With r²SCAN, we obtain for tetragonal La₂Pt₄ZnSb₃ in P4̄m2 a plasma frequency of 3.96 eV, a rms Fermi velocity of 5.62 ×10⁵ m/s, a resistivity times mean free path of 18.6 ×10⁻¹⁶ Ω m², a lowest plasma frequency of 3.29 eV, a highest plasma frequency of 4.25 eV and a resistivity times mean free path along best axis of 15.7 ×10⁻¹⁶ Ω m².